Calculated properties

Within r²SCAN, a Zn atom (bonded to 3 O; to 4 O without the defect; 1.73 Å from the defect) at an O vacancy (charge 0; the missing O was bonded to 1 In, 1 Ga and 2 Zn; nearest metals Ga at 1.7 Å, Zn at 1.7 Å, In at 2.6 Å, Zn at 2.8 Å and Ga at 3.7 Å) in a-InGaZnO<sub>4</sub> obtained at a quenching rate of 3 K ps⁻¹ (remark: such values missed their lab check; a learned potential made the glass) is found to have a C_Q (e²qQ/h) of ⁶⁷Zn of 17.3 MHz and a quadrupolar asymmetry parameter η<sub>Q</sub> of 0.32.